Formula	Symmetry	Case	Method	Remark	Result
Te₂SeO₇	Pmn2₁	substitutional C on the O site (C_O), site 2a at 0 0.66 0.56, in equilibrium with the phases into which the crystal would decompose	r²SCAN+rVV10 with HSE06 band edges	further charges may be stable	defect formation energy of the +2 charge state for EF at the valence band edge 1.41 eV; defect formation energy of the +1 charge state for EF at the valence band edge 3.42 eV; defect formation energy of the 0 charge state for EF at the valence band edge 5.24 eV; defect formation energy of the -1 charge state for EF at the valence band edge 7.18 eV; defect formation energy of the -2 charge state for EF at the valence band edge 10.04 eV
CaFe2O4-type Al₂MgO₄	-	vacant Al site (Va_Al), site 4c at 0.06 0.25 0.38, in the growth that favours it most	r²SCAN with HSE06 band edges	further charges may be stable	defect formation energy of the +1 charge state for EF at the valence band edge 3.99 eV; defect formation energy of the 0 charge state for EF at the valence band edge 5.25 eV; defect formation energy of the -1 charge state for EF at the valence band edge 6.69 eV; defect formation energy of the -2 charge state for EF at the valence band edge 7.19 eV; defect formation energy of the -3 charge state for EF at the valence band edge 10.14 eV
Sr2ZrO4	Pbam	O vacancy, site 4g at 0.21 0.05 0, in the growth that favours it most	r²SCAN with HSE06 band edges	further charges may be stable	defect formation energy of the +2 charge state for EF at the valence band edge -6.54 eV; defect formation energy of the +1 charge state for EF at the valence band edge -3.40 eV; defect formation energy of the 0 charge state for EF at the valence band edge 0.74 eV
CuAu-ordered Ga2AsP	P-4m2	As vacancy, in the growth that favours it most	r²SCAN with HSE06 band edges	-	defect formation energy of the -3 charge state for EF at the valence band edge 6.86 eV
GaSc₃Te₆	Cmc2₁	Ga-on-Te antisite (Ga_Te), site 4a at 0 0.46 0.8, in the growth that favours it most	r²SCAN+rVV10 with HSE06 band edges	further charges may be stable	defect formation energy of the +3 charge state for EF at the valence band edge 1.35 eV; defect formation energy of the +2 charge state for EF at the valence band edge 1.57 eV; defect formation energy of the +1 charge state for EF at the valence band edge 1.65 eV; defect formation energy of the 0 charge state for EF at the valence band edge 2.43 eV; defect formation energy of the -1 charge state for EF at the valence band edge 3.27 eV
Nb₂ZrZnO₈	P2	substitutional Al on the Zr site (Al_Zr), in the growth that favours it most	r²SCAN with HSE06 band edges	further charges may be stable	defect formation energy of the +1 charge state for EF at the valence band edge 1.38 eV; defect formation energy of the -1 charge state for EF at the valence band edge 2.79 eV
NiCa₄O₆	R-3c	substitutional F on the O site (F_O), in equilibrium with the phases into which the crystal would decompose	r²SCAN with HSE06 band edges	further charges may be stable	defect formation energy of the +1 charge state for EF at the valence band edge -0.78 eV; defect formation energy of the 0 charge state for EF at the valence band edge 0.71 eV
Pb₃O₄	P4₂/mbc	interstitial H atom (Hᵢ), in equilibrium with the phases into which the crystal would decompose	r²SCAN with HSE06 band edges	-	defect formation energy of the +1 charge state for EF at the valence band edge -0.58 eV; defect formation energy of the -1 charge state for EF at the valence band edge 2.64 eV
RbSbS₂	P-1	S-on-Sb antisite (S_Sb), site 2i at 0.31 0.42 0.85, in the growth that favours it most	r²SCAN+rVV10 with HSE06 band edges	-	defect formation energy of the +1 charge state for EF at the valence band edge -0.03 eV; defect formation energy of the 0 charge state for EF at the valence band edge 0.75 eV; defect formation energy of the -1 charge state for EF at the valence band edge 1.82 eV
ScPSe3S	P-1	interstitial H, in the growth that favours it most	r²SCAN+rVV10 with HSE06 band edges	-	defect formation energy of the +1 charge state for EF at the valence band edge 0.26 eV; defect formation energy of the 0 charge state for EF at the valence band edge 2.20 eV; defect formation energy of the -1 charge state for EF at the valence band edge 2.87 eV
monoclinic Cu₂GeS₃	-	substitutional Mg on the Cu site (Mg_Cu), site 4a at 0 0.08 0, in the growth that favours it most	r²SCAN with HSE06 band edges	further charges may be stable	defect formation energy of the +1 charge state for EF at the valence band edge 0.23 eV; defect formation energy of the -1 charge state for EF at the valence band edge 2.78 eV
SnGa₂MgAs₄	I-42m	Sn-on-Ga antisite (Sn_Ga), in the growth that favours it most	r²SCAN+rVV10 with HSE06 band edges	-	defect formation energy of the +1 charge state for EF at the valence band edge -0.62 eV; defect formation energy of the 0 charge state for EF at the valence band edge 0.54 eV
Sc₂CF₂	P-3m1	C interstitial (Cᵢ), in the growth that favours it most	r²SCAN+rVV10 with HSE06 band edges	-	defect formation energy of the -2 charge state for EF at the valence band edge 5.36 eV
Al₂CS	I-42d	substitutional N on the C site (N_C), in the growth that favours it most	r²SCAN with HSE06 band edges	-	defect formation energy of the +1 charge state for EF at the valence band edge -1.44 eV; defect formation energy of the 0 charge state for EF at the valence band edge 1.04 eV
Tl3SbS3	R3m	S vacancy, in the growth that favours it most	r²SCAN+rVV10 with HSE06 band edges	further charges may be stable	defect formation energy of the +2 charge state for EF at the valence band edge -0.65 eV; defect formation energy of the +1 charge state for EF at the valence band edge 0.08 eV; defect formation energy of the 0 charge state for EF at the valence band edge 1.09 eV
Hf₇Ca₂O₁₆	R-3	interstitial H atom (Hᵢ), in the growth that favours it most	r²SCAN with HSE06 band edges	further charges may be stable	defect formation energy of the +1 charge state for EF at the valence band edge -1.75 eV; defect formation energy of the -1 charge state for EF at the valence band edge 5.04 eV
SnZnCuAgSe₄	I-4	substitutional N on the Se site (N_Se), in the growth that favours it most	r²SCAN+rVV10 with HSE06 band edges	-	defect formation energy of the 0 charge state for EF at the valence band edge 3.57 eV; defect formation energy of the -1 charge state for EF at the valence band edge 3.60 eV
Ag₂GeTe₂S	Cmc2₁	substitutional Sr on the Ag site (Sr_Ag), in the growth that favours it most	r²SCAN+rVV10 with HSE06 band edges	-	defect formation energy of the +1 charge state for EF at the valence band edge 1.19 eV; defect formation energy of the 0 charge state for EF at the valence band edge 1.64 eV; defect formation energy of the -1 charge state for EF at the valence band edge 2.10 eV
NaYRuH6	F-43m	Hf on Y's site, in the growth that favours it most	r²SCAN with HSE06 band edges	-	defect formation energy of the +1 charge state for EF at the valence band edge -0.20 eV; defect formation energy of the 0 charge state for EF at the valence band edge 3.69 eV
Sn₂CdMgAs₄	I-4	substitutional Al on the Sn site (Al_Sn), site 2b at 0 0 0.5, in the growth that favours it most	r²SCAN+rVV10 with HSE06 band edges	-	defect formation energy of the 0 charge state for EF at the valence band edge 0.92 eV; defect formation energy of the -1 charge state for EF at the valence band edge 0.94 eV
C₉H₇AgN₂	P2₁	substitutional O on the N site (O_N), site 2a at 0.02 0.51 0.29, in equilibrium with the phases into which the crystal would decompose	r²SCAN+rVV10 with HSE06 band edges	-	defect formation energy of the +1 charge state for EF at the valence band edge 0.78 eV; defect formation energy of the 0 charge state for EF at the valence band edge 2.77 eV; defect formation energy of the -1 charge state for EF at the valence band edge 6.15 eV
SrP₂	P2₁/c	substitutional Si on the P site (Si_P), site 4e at 0.43 0.6 0.28, in the growth that favours it most	r²SCAN with HSE06 band edges	-	defect formation energy of the -1 charge state for EF at the valence band edge 2.34 eV
SiSeS	P2₁/c	substitutional F on the S site (F_S), in the growth that favours it most	r²SCAN+rVV10 with HSE06 band edges	-	defect formation energy of the +1 charge state for EF at the valence band edge 0.16 eV; defect formation energy of the 0 charge state for EF at the valence band edge 1.70 eV; defect formation energy of the -1 charge state for EF at the valence band edge 3.87 eV
AlIn₃O₆	R-3	substitutional Mg on the Al site (Mg_Al), site 3b at 0 0 0.5, in the growth that favours it most	r²SCAN with HSE06 band edges	further charges may be stable	defect formation energy of the +1 charge state for EF at the valence band edge 2.50 eV; defect formation energy of the 0 charge state for EF at the valence band edge 2.21 eV; defect formation energy of the -1 charge state for EF at the valence band edge 3.07 eV